DFT results

Formula, System, Theory, Remark, "Ru 3d5/2 binding energy (referenced to the Fermi level, calibrated to one measured line) [eV]", Ru 3d5/2 core-level shift with respect to the substrate line [eV]
"Ru(0001), with a full layer of H in fcc hollows", "surface Ru atom (bonded to 2 H and 9 Ru; level with the adsorbate-free surface's top heavy atom) beside reacted SiH2(NHtBu)2 (turned into C8H23N2Si (with H from the slab, on Ru)), coverage 0.63 per nm²", RPBE ΔSCF on r²SCAN+rVV10 geometries, "its lab check passed, but had no case like this; other products may be lower", 279.68, -0.32